Calculated properties

At the rev-vdW-DF2 level, a 2D form of WVS4 [Pmmn] (1 layer) shows a mean distance to the nearest neighbour of 2.367 Å, a height between the outermost atoms of 3.060 Å, a lattice constant a of 3.168 Å and a lattice constant b of 5.502 Å.

According to DFT-PBE, the C38-type manganese aluminum germanide (1 0 0) surface (3.9 Å film) has a mean distance to the nearest neighbour of 2.555 Å, a distance between the film's outermost nuclei of 2.647 Å and a shortest distance between two atoms of 2.549 Å.

According to DFT-r2SCAN, the In2GaAl2P5 (11-20) surface [R3m] (4.0 Å film) has a mean distance to the nearest neighbour of 2.331 Å, a distance between the film's outermost nuclei of 2.668 Å and a shortest distance between two atoms of 2.277 Å.

According to DFT-PBE, the PdAgCuIn (11-20) surface [P3m1] (6.1 Å film) has a mean distance to the nearest neighbour of 2.602 Å, a distance between the film's outermost nuclei of 5.027 Å and a shortest distance between two atoms of 2.481 Å.

At the DFT (LDA) level, the (11-20) surface of NaNbO3 [R3c] (5.4 Å film) shows a mean distance to the nearest neighbour of 1.951 Å, a distance between the film's outermost nuclei of 4.119 Å and a shortest distance between two atoms of 1.778 Å.

At the DFT-PBEsol level, the CaGaN (1 0 0) surface [P4/nmm] (8.8 Å film) shows a mean distance to the nearest neighbour of 2.004 Å, a distance between the film's outermost nuclei of 7.019 Å and a shortest distance between two atoms of 1.789 Å.

At the DFT-PBE level, the AgAlSSe (0 1 0) surface [Cc] (8.3 Å film) shows a mean distance to the nearest neighbour of 2.369 Å, a distance between the film's outermost nuclei of 7.413 Å and a shortest distance between two atoms of 2.258 Å.

According to PBE+D3(BJ), a 2D form of BiSbN2F2 [C2/c] (2 layers) has a mean distance to the nearest neighbour of 2.096 Å, a height between the outermost atoms of 10.64 Å and a mean spacing of the layers of 5.896 Å.

At the DFT-PBEsol level, the CeNi2Ge2 (1 0 0) surface [I4/mmm] (8.2 Å film) shows a mean distance to the nearest neighbour of 2.437 Å, a distance between the film's outermost nuclei of 6.607 Å and a shortest distance between two atoms of 2.323 Å.

According to DFT-PBE, the cubic palladium diselenide (0 0 1) surface (12.5 Å film) has a mean distance to the nearest neighbour of 2.478 Å, a distance between the film's outermost nuclei of 11.07 Å and a shortest distance between two atoms of 2.405 Å.

At the DFT-PBE level, the (100) surface of IrPtO4 [Cmmm] (6.4 Å film) shows a mean distance to the nearest neighbour of 1.992 Å, a distance between the film's outermost nuclei of 6.778 Å and a shortest distance between two atoms of 1.980 Å.

According to DFT-PBEsol, the (1 0 0) surface of PtBi2 (platinum dibismuthide) [I4/mmm] (8.5 Å film) has a mean distance to the nearest neighbour of 2.846 Å, a distance between the film's outermost nuclei of 6.640 Å and a shortest distance between two atoms of 2.716 Å.

According to DFT-PBE, the (010) surface of Ge5Si3C2 [Cm] (7.3 Å film) has a mean distance to the nearest neighbour of 2.118 Å, a distance between the film's outermost nuclei of 7.154 Å and a shortest distance between two atoms of 1.829 Å.

At the DFT-PBEsol level, a (100) film of HfO2 (about 9 Å thick, with Sn for the outermost Hf) shows a mean distance to the nearest neighbour of 2.072 Å, a height between the outermost atoms of 7.322 Å and a distance from a replaced site to the nearest atom of the rest of the film of 2.033 Å.

According to DFT-PBE, the rhombohedral lanthanum gallate (11-20) surface [R-3c] (11.2 Å film) has a mean distance to the nearest neighbour of 2.047 Å, a distance between the film's outermost nuclei of 10.35 Å and a shortest distance between two atoms of 1.905 Å.

According to DFT-PBEsol, a (101)-oriented film of CaCo2As2 (about 7 Å thick (on the ordered crystal's own axes), with Si for the outermost As) has a mean distance to the nearest neighbour of 2.317 Å, a height between the outermost atoms of 6.278 Å and a distance from a replaced site to the nearest atom of the rest of the film of 2.122 Å.

At the DFT-PBEsol level, a (110)-oriented film of CuCl (copper(I) chloride) (about 9 Å thick, with I for the outermost Cl) shows a mean distance to the nearest neighbour of 2.308 Å, a height between the outermost atoms of 8.704 Å and a distance from a replaced site to the nearest atom of the rest of the film of 2.484 Å.

At the DFT-PBE level, the β-GaAlO3 (0 0 1) surface [C2/m] (5.6 Å film) shows a mean distance to the nearest neighbour of 1.888 Å, a distance between the film's outermost nuclei of 4.140 Å and a shortest distance between two atoms of 1.872 Å.

At the DFT-PBEsol level, the (100) surface of PdNiGe2 [Pmn21] (5.2 Å film) shows a mean distance to the nearest neighbour of 2.352 Å, a distance between the film's outermost nuclei of 3.530 Å and a shortest distance between two atoms of 2.298 Å.

At the DFT-PBE level, the (001) surface of NaTl [Fd-3m] (5.8 Å film) shows a mean distance to the nearest neighbour of 3.298 Å, a distance between the film's outermost nuclei of 4.150 Å and a shortest distance between two atoms of 3.237 Å.

At the PBE+D3(BJ) level, a 2D form of WSTe [P6_3mc] (2 layers) shows a mean distance to the nearest neighbour of 2.525 Å, a height between the outermost atoms of 9.891 Å and a mean spacing of the layers of 6.481 Å.

According to DFT (LDA), the NbAlN2 (11-20) surface [P-3m1] (4.3 Å film) has a mean distance to the nearest neighbour of 1.967 Å, a distance between the film's outermost nuclei of 3.094 Å and a shortest distance between two atoms of 1.891 Å.

According to DFT-PBE, the AuAg (10-10) surface [R-3m] (5.1 Å film) has a mean distance to the nearest neighbour of 2.813 Å, a distance between the film's outermost nuclei of 4.639 Å and a shortest distance between two atoms of 2.793 Å.

According to DFT-PBEsol, the SrFe2O3 (1 0 0) surface [Cmmm] (7.7 Å film) has a mean distance to the nearest neighbour of 1.988 Å, a distance between the film's outermost nuclei of 5.866 Å and a shortest distance between two atoms of 1.859 Å.